Simulation summary

monoclinic Sc12C5N [C2/m] was studied in DFT (r2SCAN), where its states at the Fermi level equals 0.41 per eV per atom.
Within DFT (r2SCAN), tetragonal AlPt12Mg3 [P4/mmm] is found to have a states at the Fermi level of 0.82 per eV per atom.
Within DFT (r2SCAN), monoclinic Ni3Fe [C2/m] is found to have a states at the Fermi level of 0.95 per eV per atom.
Within DFT (r2SCAN), Cu2Au5 [C2/c] is found to have a states at the Fermi level of 0.29 per eV per atom.
rhombohedral Pt9Sr2Ba [R-3m] was studied in DFT (r2SCAN), where its states at the Fermi level equals 0.51 per eV per atom.
orthorhombic RuTiHf [Imma] was studied in DFT (r2SCAN), where its states at the Fermi level equals 0.86 per eV per atom.
orthorhombic Pd2CoSe2 [Ibam] was studied in DFT (r2SCAN), where its states at the Fermi level equals 0.48 per eV per atom.
Within DFT (r2SCAN), tetragonal Al2AuIr2NiTi2 [P-4m2] is found to have a states at the Fermi level of 0.31 per eV per atom.
rhombohedral Pd5Mg4Sb4 [R3m] was studied in DFT (r2SCAN), where its states at the Fermi level equals 0.37 per eV per atom.
rhombohedral Ni2Fe3 [R-3m] was studied in DFT (r2SCAN), where its states at the Fermi level equals 1.00 per eV per atom.
Within r²SCAN+rVV10, tetragonal Ba2Ge2Bi [P4/mbm] is found to have a states at the Fermi level of 0.33 per eV per atom.
Within DFT (r2SCAN), tetragonal Ru4YP2 [P4_2/mnm] is found to have a states at the Fermi level of 0.76 per eV per atom.
orthorhombic GaY4CSb [Cmcm] was studied in DFT (r2SCAN), where its states at the Fermi level equals 0.12 per eV per atom.
Within DFT (r2SCAN), tetragonal AuRh4La2As3 [P-4m2] is found to have a states at the Fermi level of 0.38 per eV per atom.
Mg8Ag6Zn [R-3] was studied in DFT (r2SCAN), where its states at the Fermi level equals 0.43 per eV per atom.
Within DFT (r2SCAN), rhombohedral Al2AuBa [R3m] is found to have a states at the Fermi level of 0.59 per eV per atom.
NiPdSb6 [C2/m] was studied in r²SCAN+rVV10, where its states at the Fermi level equals 0.58 per eV per atom.
Mg2Pd9Zn [P4/mmm] was studied in DFT (r2SCAN), where its states at the Fermi level equals 0.94 per eV per atom.
monoclinic In2Au2Ba [C2/m] was studied in DFT (r2SCAN), where its states at the Fermi level equals 0.51 per eV per atom.
tetragonal In2CoLaTe [P4/mmm] was studied in r²SCAN+rVV10, where its states at the Fermi level equals 0.19 per eV per atom.
Within r²SCAN+rVV10, monoclinic La6Ge3I5 [C2/m] is found to have a states at the Fermi level of 0.23 per eV per atom.
FeCoRhPt [I-4m2] was studied in DFT (r2SCAN), where its states at the Fermi level equals 0.58 per eV per atom.
rhombohedral BiY2S [R-3m] was studied in r²SCAN+rVV10, where its states at the Fermi level equals 0.42 per eV per atom.
Within DFT (r2SCAN), monoclinic IrScY [C2/m] is found to have a states at the Fermi level of 0.89 per eV per atom.
CoPtGe [P21/m] was studied in DFT (r2SCAN), where its states at the Fermi level equals 0.46 per eV per atom.
Within DFT (r2SCAN), tetragonal Ir2FeTi [P4/mmm] is found to have a states at the Fermi level of 0.69 per eV per atom.
Within DFT (r2SCAN), rhombohedral Al2Ni7Ba3 [R-3m] is found to have a states at the Fermi level of 0.57 per eV per atom.
LaYPd3 [Cmcm] was studied in DFT (r2SCAN), where its states at the Fermi level equals 0.56 per eV per atom.
Within DFT (r2SCAN), triclinic Au4Cu7Ge [P-1] is found to have a states at the Fermi level of 0.31 per eV per atom.
Within DFT (r2SCAN), orthorhombic Pd5CaB2 [Immm] is found to have a states at the Fermi level of 0.19 per eV per atom.
monoclinic VCrSe5 [P2_1/m] was studied in r²SCAN+rVV10, where its states at the Fermi level equals 0.28 per eV per atom.
tetragonal Ga4Ag8Ca [I4/mmm] was studied in DFT (r2SCAN), where its states at the Fermi level equals 0.25 per eV per atom.